Calculated properties

We ran r²SCAN+rVV10 on the etch step (*Ge)2(*GeF)GeF + HF(g) → (*Ge)2GeF2 + *GeHF (HF breaking the Ge-Ge dimer bond) on F-terminated Ge(100)-(2×1) (one F per dimer atom) (1.28 nm² surface cell) and found that its length of the new Ge-F bond in the product is 1.77 Å and its length of the new Ge-H bond in the product is 1.52 Å.